r2SCAN + SOC + Boltzmann transport with a constant mean free path gives Zr2CuGe4 in Cmcm (r2SCAN structure, axes c < a < b) (remark: not checked against measurements) a transverse orbital magnetoresistance Δρ/ρ (averaged over three axes, with field times mean free path at 100 T nm) of 3.4 %, a transverse orbital magnetoresistance Δρ/ρ (averaged over three axes, with field times mean free path at 1000 T nm) of 75 %, a longitudinal orbital magnetoresistance Δρ/ρ (averaged over three axes, with field times mean free path at 100 T nm) of 1.5 % and a longitudinal orbital magnetoresistance Δρ/ρ (averaged over three axes, with field times mean free path at 1000 T nm) of 20 %.
PBEsol + Boltzmann transport with a constant mean free path predicts that NbNiAs₂ in No. 62 (structure optimized with r2SCAN, axes chosen so that c > a > b) (remark: not checked against measurements) has a transverse orbital magnetoresistance Δρ/ρ (averaged over three axes, with field times mean free path at 100 T nm) of 2.1 %, a transverse orbital magnetoresistance Δρ/ρ (averaged over three axes, with field times mean free path at 1000 T nm) of 51 %, a longitudinal orbital magnetoresistance Δρ/ρ (averaged over three axes, with field times mean free path at 100 T nm) of 1.2 % and a longitudinal orbital magnetoresistance Δρ/ρ (averaged over three axes, with field times mean free path at 1000 T nm) of 26 %.
r2SCAN + Boltzmann transport with a constant mean free path predicts that Nb₄B₃C₂ in No. 63 (r2SCAN-relaxed structure, c < a < b) (remark: not checked against measurements) has a transverse orbital magnetoresistance Δρ/ρ (averaged over three axes, with field times mean free path at 100 T nm) of 4.4 %, a transverse orbital magnetoresistance Δρ/ρ (averaged over three axes, with field times mean free path at 1000 T nm) of 88 %, a longitudinal orbital magnetoresistance Δρ/ρ (averaged over three axes, with field times mean free path at 100 T nm) of 2.2 % and a longitudinal orbital magnetoresistance Δρ/ρ (averaged over three axes, with field times mean free path at 1000 T nm) of 22 %.
HSE06 + Boltzmann transport with a constant mean free path predicts that SrPb in Cmcm (r2SCAN structure, axes c < a < b) (remark: not checked against measurements) has a transverse orbital magnetoresistance Δρ/ρ (averaged over three axes, with field times mean free path at 100 T nm) of 1.2 %, a transverse orbital magnetoresistance Δρ/ρ (averaged over three axes, with field times mean free path at 1000 T nm) of 39 %, a longitudinal orbital magnetoresistance Δρ/ρ (averaged over three axes, with field times mean free path at 100 T nm) of 0.63 % and a longitudinal orbital magnetoresistance Δρ/ρ (averaged over three axes, with field times mean free path at 1000 T nm) of 9.2 %.
r2SCAN + SOC + Boltzmann transport with a constant mean free path predicts that Pd₅As in No. 12 (r2SCAN-optimized geometry with lattice parameters a < b < c) (remark: not checked against measurements) has a transverse orbital magnetoresistance Δρ/ρ (averaged over three axes, with field times mean free path at 100 T nm) of 1.8 %, a transverse orbital magnetoresistance Δρ/ρ (averaged over three axes, with field times mean free path at 1000 T nm) of 47 %, a longitudinal orbital magnetoresistance Δρ/ρ (averaged over three axes, with field times mean free path at 100 T nm) of 1.0 % and a longitudinal orbital magnetoresistance Δρ/ρ (averaged over three axes, with field times mean free path at 1000 T nm) of 27 %.
LAK + Boltzmann transport with a constant mean free path gives Lu₃Cu₄Ge₄ in No. 71 (r2SCAN-optimized geometry with lattice parameters a < b < c) (remark: not checked against measurements) a transverse orbital magnetoresistance Δρ/ρ (averaged over three axes, with field times mean free path at 100 T nm) of 1.5 %, a transverse orbital magnetoresistance Δρ/ρ (averaged over three axes, with field times mean free path at 1000 T nm) of 36 %, a longitudinal orbital magnetoresistance Δρ/ρ (averaged over three axes, with field times mean free path at 100 T nm) of 0.45 % and a longitudinal orbital magnetoresistance Δρ/ρ (averaged over three axes, with field times mean free path at 1000 T nm) of 7.6 %.
HSE06 + Boltzmann transport with a constant mean free path gives B2 PdBe in Pm-3m (r2SCAN structure) (remark: not checked against measurements; the lattice has imaginary phonons at 295 K in one or more functionals) a transverse orbital magnetoresistance Δρ/ρ (averaged over three axes, with field times mean free path at 100 T nm) of 0.83 %, a transverse orbital magnetoresistance Δρ/ρ (averaged over three axes, with field times mean free path at 1000 T nm) of 25 %, a longitudinal orbital magnetoresistance Δρ/ρ (averaged over three axes, with field times mean free path at 100 T nm) of 0.084 % and a longitudinal orbital magnetoresistance Δρ/ρ (averaged over three axes, with field times mean free path at 1000 T nm) of 2.3 %.
PBEsol + Boltzmann transport with a constant mean free path gives RhTe in P63/mmc (r2SCAN structure) (remark: not checked against measurements) a transverse orbital magnetoresistance Δρ/ρ (averaged over three axes, with field times mean free path at 100 T nm) of 1.7 %, a transverse orbital magnetoresistance Δρ/ρ (averaged over three axes, with field times mean free path at 1000 T nm) of 31 %, a longitudinal orbital magnetoresistance Δρ/ρ (averaged over three axes, with field times mean free path at 100 T nm) of 0.61 % and a longitudinal orbital magnetoresistance Δρ/ρ (averaged over three axes, with field times mean free path at 1000 T nm) of 11 %.
LAK + Boltzmann transport with a constant mean free path gives La₂B₃Cl in No. 187 (r2SCAN-optimized geometry) (remark: not checked against measurements) a transverse orbital magnetoresistance Δρ/ρ (averaged over three axes, with field times mean free path at 100 T nm) of 2.9 %, a transverse orbital magnetoresistance Δρ/ρ (averaged over three axes, with field times mean free path at 1000 T nm) of 81 %, a longitudinal orbital magnetoresistance Δρ/ρ (averaged over three axes, with field times mean free path at 100 T nm) of 1.5 % and a longitudinal orbital magnetoresistance Δρ/ρ (averaged over three axes, with field times mean free path at 1000 T nm) of 26 %.
r2SCAN + SOC + Boltzmann transport with a constant mean free path predicts that Ta₆Zn₇ in No. 166 (r2SCAN-optimized geometry) (remark: not checked against measurements) has a transverse orbital magnetoresistance Δρ/ρ (averaged over three axes, with field times mean free path at 100 T nm) of 3.4 %, a transverse orbital magnetoresistance Δρ/ρ (averaged over three axes, with field times mean free path at 1000 T nm) of 92 %, a longitudinal orbital magnetoresistance Δρ/ρ (averaged over three axes, with field times mean free path at 100 T nm) of 1.4 % and a longitudinal orbital magnetoresistance Δρ/ρ (averaged over three axes, with field times mean free path at 1000 T nm) of 25 %.
LAK + Boltzmann transport with a constant mean free path predicts that Heusler Ni₂ZrGa (r2SCAN-optimized geometry) (remark: not checked against measurements; the lattice has imaginary phonons at 295 K in one or more functionals) has a transverse orbital magnetoresistance Δρ/ρ (averaged over three axes, with field times mean free path at 100 T nm) of 1.4 %, a transverse orbital magnetoresistance Δρ/ρ (averaged over three axes, with field times mean free path at 1000 T nm) of 39 %, a longitudinal orbital magnetoresistance Δρ/ρ (averaged over three axes, with field times mean free path at 100 T nm) of 1.0 % and a longitudinal orbital magnetoresistance Δρ/ρ (averaged over three axes, with field times mean free path at 1000 T nm) of 15 %.
LAK + Boltzmann transport with a constant mean free path predicts that Al₂NiSc in No. 63 (DFT-r2SCAN optimised structure, a0 < c0 < b0) (remark: not checked against measurements) has a transverse orbital magnetoresistance Δρ/ρ (averaged over three axes, with field times mean free path at 100 T nm) of 0.74 %, a transverse orbital magnetoresistance Δρ/ρ (averaged over three axes, with field times mean free path at 1000 T nm) of 21 %, a longitudinal orbital magnetoresistance Δρ/ρ (averaged over three axes, with field times mean free path at 100 T nm) of 0.38 % and a longitudinal orbital magnetoresistance Δρ/ρ (averaged over three axes, with field times mean free path at 1000 T nm) of 10 %.
PBEsol + Boltzmann transport with a constant mean free path gives YCoAl₂ in No. 63 (DFT-r2SCAN optimised structure, a0 < c0 < b0) (remark: not checked against measurements) a transverse orbital magnetoresistance Δρ/ρ (averaged over three axes, with field times mean free path at 100 T nm) of 1.7 %, a transverse orbital magnetoresistance Δρ/ρ (averaged over three axes, with field times mean free path at 1000 T nm) of 38 %, a longitudinal orbital magnetoresistance Δρ/ρ (averaged over three axes, with field times mean free path at 100 T nm) of 0.58 % and a longitudinal orbital magnetoresistance Δρ/ρ (averaged over three axes, with field times mean free path at 1000 T nm) of 14 %.
PBEsol + Boltzmann transport with a constant mean free path predicts that Li₂PtGa in No. 216 (r2SCAN-optimized geometry) (remark: not checked against measurements) has a transverse orbital magnetoresistance Δρ/ρ (averaged over three axes, with field times mean free path at 100 T nm) of 0.36 %, a transverse orbital magnetoresistance Δρ/ρ (averaged over three axes, with field times mean free path at 1000 T nm) of 16 %, a longitudinal orbital magnetoresistance Δρ/ρ (averaged over three axes, with field times mean free path at 100 T nm) of 0.21 % and a longitudinal orbital magnetoresistance Δρ/ρ (averaged over three axes, with field times mean free path at 1000 T nm) of 7.1 %.
LAK + Boltzmann transport with a constant mean free path gives AlTi₄N₃ MAX phase (r2SCAN-optimized geometry) (remark: not checked against measurements) a transverse orbital magnetoresistance Δρ/ρ (averaged over three axes, with field times mean free path at 100 T nm) of 4.7 %, a transverse orbital magnetoresistance Δρ/ρ (averaged over three axes, with field times mean free path at 1000 T nm) of 120 %, a longitudinal orbital magnetoresistance Δρ/ρ (averaged over three axes, with field times mean free path at 100 T nm) of 1.2 % and a longitudinal orbital magnetoresistance Δρ/ρ (averaged over three axes, with field times mean free path at 1000 T nm) of 21 %.
LAK + Boltzmann transport with a constant mean free path predicts that NaBi in No. 123 (r2SCAN-optimized geometry) (remark: not checked against measurements; without dispersion, so weakly bound layers or chains may lie too far apart; the lattice has imaginary phonons at 295 K in one or more functionals) has a transverse orbital magnetoresistance Δρ/ρ (averaged over three axes, with field times mean free path at 100 T nm) of 1.5 %, a transverse orbital magnetoresistance Δρ/ρ (averaged over three axes, with field times mean free path at 1000 T nm) of 31 %, a longitudinal orbital magnetoresistance Δρ/ρ (averaged over three axes, with field times mean free path at 100 T nm) of 0.36 % and a longitudinal orbital magnetoresistance Δρ/ρ (averaged over three axes, with field times mean free path at 1000 T nm) of 6.4 %.